First-principles data

With PBEsol, we obtain for a (010)-oriented surface of Hg2Zn2S3Se (space group No. 8) (8.0 Å thick layer) an E_vac − E_VBM of 5.83 eV. Calculations on a (101)-oriented surface of CsHS (space group No. 87) (18.0 Å thick layer) with PBEsol yield an E_vac − E_VBM of 4.39 eV. Calculations on the (110) surface of La2AsSb (space group P4/mmm) (12.6 Å film) with TASK yield an E_vac − E_VBM of 3.69 eV. Calculations on a sheet of Sb2S3 (space group P21/m) (3 layers) with r2SCAN+D3(BJ) yield an E_vac − E_VBM of 5.22 eV. Calculations on a (110)-oriented surface of PbSn2SSe2 (space group No. 139) (8.9 Å thick layer) with LDA yield an E_vac − E_VBM of 4.33 eV. Calculations on a film with its surfaces parallel to the (110) planes of Na2LiCoH6 (t ≈ 7 Å, outermost H atoms replaced with F) with r2SCAN yield an E_vac − E_VBM of 5.88 eV. With WC, we obtain for a (101)-oriented surface of BaCaPb (space group No. 129) (8.9 Å thick layer) an E_vac − E_VBM of 3.57 eV. With HSE06, we obtain for a (010)-oriented surface of Cd4S3Te (space group No. 8) (4.2 Å thick layer) an E_vac − E_VBM of 6.51 eV.